DFT results

crystal, case, functional, remark, result
"amorphous Si3N4 with 4.3 NH2 and 4.3 NH per nm², carrying the product of CoCp(CO)2 → Co(C5H5)(CO)* + CO", "H2 adsorbed, 1.16 nm² cell", r2SCAN+rVV10, one patch of a glass that a learned potential made; the precursor's own reaction is doubtful; the slab has a lower form, shortest distance from the molecule's H to the surface's Co 3.05 Å; net Bader charge of the adsorbed molecule -0.02 e
"TiN(111), with a full layer of O in the places of the next N, and H on one O in three, carrying the product of O-H* + CoCp(CO)2 → O-Co(CO)2* + CpH", "H2 adsorbed, 0.93 nm² cell", r2SCAN+rVV10, includes a rearrangement of the surface; the precursor's own reaction is doubtful, shortest distance from the molecule's H to the surface's Co 1.72 Å; elongation of the molecule's most stretched H-H bond on adsorption 9 %; net Bader charge of the adsorbed molecule -0.01 e